Computed values

Task: estimate the r2SCAN molecular dynamics result for the recoil ejection of S from the surface of GaAs(100)-(2×2), ending in As-S pairs (kick along the outward normal to the S atom, which has 2 S-Ga and 1 S-As bonds to the surface and lies 0.35 Å below the highest atom, 1.28 nm² cell at 0 K, one trajectory after a recoil of 7.263 eV).
Answer: height gained by the sulfur atom after 93.7 fs 3.55 Å, height gained by the sulfur atom after 117.76 fs 4.04 Å and height gained by the sulfur atom after 142.9 fs 4.50 Å